Computed values

At the r2SCAN-D4//ωB97X-D3(BJ) level, dissociative electron attachment to gas-phase BaCl2 yielding Cl⁻ and BaCl (remark: not checked against measurements) shows a thermochemical threshold energy at 0 K of 1.47 eV. According to HSE06+rVV10 on r2SCAN+rVV10 geometries, Hf adatom on a free-standing 1T-SnS2 monolayer with a nearest-neighbour S divacancy across the layer, one vacancy in the top and one in the bottom face (remark: the same calculation in r2SCAN+rVV10 missed its lab check) has an energy relative to the free atom (at the transition state for passing through) of -5.96 eV and an energy relative to an adatom on the pristine sheet (at the transition state for passing through) of 0.39 eV. According to RPBE//rev-vdW-DF2, Mo(CH2CHCH2)4(ads) → Mo(CH2CHCH2)3(ads) + CH2CHCH2(ads) on Mo(110) (remark: this method puts whole depositions too far uphill) has a reaction energy (each species adsorbed separately) of -3.48 eV. According to PBEsol + dilute-defect thermodynamics, Hf on Si's site paired with interstitial Si in Hf2Si [I4/mcm, tetragonal] (most stable of the geometries considered) (remark: not checked against measurements) has an effective (Arrhenius) formation energy at 300 °C (stoichiometric crystal) of 7.19 eV, an effective (Arrhenius) formation energy at 300 °C (0.2 at.% excess Hf) of 6.04 eV and an effective (Arrhenius) formation energy at 300 °C (0.2 at.% excess Si) of 8.05 eV. At the rev-vdW-DF2 level, an ordered monolayer of the thiol C8H18S (R-SH → RS* + H*, R = octyl, H* on a surface anion) on bare monoclinic ZrO2(-111) (4.51 molecules per nm², 2 per cell) (remark: this kind of calculation missed its lab check; such changes were mostly too negative; protons moved, so the layer isn't quite the equation's product) shows a change in work function on coating (the step in the vacuum level, with no band bending) of -0.56 eV. According to transition-state theory with Eckart tunneling on ωB97M-V//ωB97X-D3(BJ), the gas-phase reaction SiCl(CH3)3 + SiH(OSiH3)3 → Si(CH3)3(Si(OSiH3)3) + HCl (second reactant: a molecular model of a hydride; surface modeled: silica) (remark: not checked against measurements) has a log10 of the rate constant in cm³ molecule⁻¹ s⁻¹ (100 °C, high-pressure limit) of -47.2, a log10 of the rate constant in cm³ molecule⁻¹ s⁻¹ (200 °C, high-pressure limit) of -40.3, a log10 of the rate constant in cm³ molecule⁻¹ s⁻¹ (300 °C, high-pressure limit) of -35.8 and a log10 of the rate constant in cm³ molecule⁻¹ s⁻¹ (400 °C, high-pressure limit) of -32.6. According to B3LYP-D4/C-PCM with 12 explicit outer waters, aqueous [Sn(C3H2O4)(H2O)2] (seesaw, singlet, ligand bound by 2 carboxyl O; ligand, in any protonation state: malonate) has a mean bond length from Sn to the ligand's carboxyl O of 2.231 Å, a mean bond length from Sn to water of 2.447 Å, a number of hydrogen bonds donated to the outer waters of 4 and a number of hydrogen bonds accepted from the outer waters of 5. At the transition-state theory on ωB97M-V//r2SCAN+rVV10 level, the reaction F* + aniline → NHPh* + HF on amorphous SiO2 surface with 4.1 F atoms per nm² (at a gas pressure of 10 Pa, in a 1.45 nm² simulation cell) (remark: r2SCAN+rVV10 missed its lab check on sticking probabilities; one patch of a glass that a learned potential made; the slab has a lower form) shows a log10 of the net rate per site in s⁻¹, ignoring competing reactions (150 °C) of -9.7, a log10 of the net rate per site in s⁻¹, ignoring competing reactions (250 °C) of -8.0, a log10 of the net rate per site in s⁻¹, ignoring competing reactions (350 °C) of -6.9 and a log10 of the net rate per site in s⁻¹, ignoring competing reactions (450 °C) of -6.1. According to r2SCAN+rVV10, a 2-atom Ru cluster on bare β-Si3N4(0001) (lowest flat-lying form) (remark: the surface is metastable, as it has a lower form) has a shortest Ru-Ru distance within the cluster of 2.43 Å, a shortest distance to a surface N atom of 1.95 Å, a net Bader charge on the cluster of 0.44 e, a net Hirshfeld spin moment on the cluster of 2.1 μB and an adhesion energy against the free cluster frozen in this shape (positive if bound) of 8.26 eV. At the r2SCAN-D4//ωB97X-D3(BJ) level, the gas-phase dipolar dissociation e⁻ + SnH3 → SnH2⁺ (ion–neutral complex) + H⁻ + e⁻ (remark: not checked against measurements) shows a thermochemical threshold energy at 0 K of 9.29 eV. According to r2SCAN, an additional gallium atom in the amorphous Si2N2O matrix (total charge +1, EF halfway between the band edges, sample mean over cells with the metal at each cell's lowest-energy site) (remark: not checked against measurements; a learned potential made the glass; the guest binds to a flaw of the glass in some cells) has a solution energy (against bulk Ga) of 1.11 eV and a solution energy (against a free Ga atom) of -1.72 eV. At the CCSD(T)//PBE0-D3(BJ) level, the gas-phase reaction Cr(C2Me2)(CO)5 → Cr(C2Me2)(CO)4 + CO (C2Me2: 2-butyne) (remark: the program warned about an electronic state) shows a bond dissociation enthalpy at 298 K of 64.1 kJ/mol.